| Compound | System | Theory | Remark | Result |
|---|---|---|---|---|
| amorphous InGaZnO4 | O atom (neighbours Ga at 1.84 Å (which has 3 O), Zn at 1.95 Å (4 O), Zn at 2.09 Å (4 O), In at 2.56 Å (6 O); 3.19 Å from the defect) at an O vacancy (charge +1; the missing O was bonded to 1 Ga and 2 Zn; nearest metals Ga at 1.7 Å, Zn at 2.1 Å, Zn at 2.4 Å, Ga at 3.2 Å and Ga at 3.4 Å) | DFT-r2SCAN | not checked against measurements; a learned potential made the glass; it may ionize in a larger cell; this form is never the stable one in HSE06 | Fermi contact coupling A_iso of ¹⁷O -54.3 MHz; principal value of A(¹⁷O) with the smallest magnitude -43.5 MHz; intermediate-magnitude principal value of the ¹⁷O hyperfine tensor -44.1 MHz; largest-magnitude principal value of the ¹⁷O hyperfine tensor -75.3 MHz |
| hydroxylated (101) surface of α-cristobalite SiO₂ with 4.9 single silanol groups nm⁻² | etch step (*NH)(*O)2SiF + H(g) → (*O)2SiHF + *NH• (H• breaking the Si-N back bond, from the Si side; NH in place of one of the site's O neighbours), A = 1.63 nm² per surface cell | HSE06-D3(BJ)//r2SCAN+rVV10 | not checked against measurements | E_ads of the reactant prior to reaction (more negative = stronger binding) -0.04 eV |